DFT results

Compound  Space group  System  Theory  Remark  Result
Ti2V2ZnAlC2  Imm2  -  MACE-MPA-0 (machine-learned potential)  -  transverse speed of sound in a polycrystal 4.034 km/s; elastic Debye temperature 568.9 K
bcc W  -  substitutional Ta impurity, 1-in-32 replacement  DFT-r2SCAN  -  density of states within about 0.4 eV of the Fermi level 0.430 states/eV per atom
Mn3AuN  Pm-3m  neutral interstitial B, relative to the pure elements, supercell of 35 atoms  DFT-PBEsol  not the ground state  formation energy 0.5 eV
MoSi2  Pnma  Al substituting for Si (10-fold site), 1 in 16  DFT (LDA)  -  substitution energy 0.5 eV
Ba3ScSn2O9  P-3m1  Ge substituting for Sn, 1 in 6  r2SCAN+D3(BJ)-ATM  doubtful: it includes the strain energy of another functional's geometry  substitution energy 0.3 eV
Hf4Se  -  (100) film, about 8 Å thick, with Sn for the outermost Hf  DFT-HSE06  -  work function 4.6 eV
PtIn2  Fm-3m  vanadium on the Pt site, 1-in-8 replacement  r2SCAN+D3(BJ)-ATM  -  density of states within about 0.4 eV of the Fermi level 0.415 states/eV per atom; spin polarisation near the Fermi level -0.72 %; net spin moment of the cell 2.752 μB; largest spin moment on one atom 2.596 μB
Zr5Ag  P4/mmm  neutral Zr on the Ag site, 24-atom host supercell  r2SCAN+rVV10  -  density of states within about 0.4 eV of the Fermi level 1.180 states/eV per atom
InGa5Te3Se3  Cm  sheet, 2 layers  HISS  -  calculated smallest direct gap 2.453 eV
TlCuSe  P4/nmm  sheet, 1 layer  r2SCAN+rVV10  doubtful: two programs disagree under rev-vdW-DF2  height between the outermost atoms 5.942 Å; lattice constant a 3.960 Å
LaZnAl  P4/nmm  In on the Al site, 1-in-8 replacement  HSEsol  -  density of states within about 0.4 eV of the Fermi level 0.631 states/eV per atom
K3CoN6O12  Fm-3  neutral N vacancy, 44-atom cell  BEEF-vdW  -  calculated widest gap near the Fermi level 1.179 eV; calculated gap between filled and empty levels 1.179 eV